Simulation summary

bare Ru(0001) surface, reaction HfCp(NMe2)3 → C11H22HfN3* + H* (by C-H scission; HfCp(NMe2)3 = (cyclopentadienyl)tris(dimethylamido)hafnium) at a full inhibitor layer of N,N-dimethylaniline (bound by PhNMe2 → C8H10N* + ½ H2; 1.9 per nm²), less one molecule per cell,, 1.57 nm² surface unit cell / r2SCAN+rVV10 / Bader charge of the reacting Ru atom at the transition state 0.05 e / Bader charge of the reacting C atom at the transition state -0.32 e / Bader charge of the reacting H atom at the transition state -0.03 e